- uncharged 180° DW, SnS-type monolayer SiSe, domain period of 10 cells (two walls), walls started on rows of upper-side metal atoms: DFT-LDA (remark: not checked against measurements; the walls overlap; the wall may be at a saddle, and functionals differ widely) maximum polar displacement between domain walls normalized to the single-domain value 0.88